Computed values

We ran r²SCAN+rVV10 on a W atom (in Cl4W; bonded to 4 Cl, and to 2 O of the surface) of the adsorbed product of the step O-H* + O-WCl5* → (O)2WCl4* + HCl (earlier: WCl6 binds at O-H and loses Cl as HCl) on amorphous SiO2 with 4.1 OH groups/nm² (at a coverage of 0.69/nm²) (remark: one small patch, and a learned potential made the glass; the surface is metastable, as it has a lower form; the product may have lower forms) and found that its distance from W to its nearest bonded Cl neighbour is 2.29 Å, its maximum W–Cl bond length is 2.35 Å, its shortest W–O bond length to the surface is 1.87 Å, its distance from W to the farthest surface O atom bonded to it is 1.89 Å and its height z (z = 0 at the top heavy atom of the adsorbate-free surface) is 0.4 Å.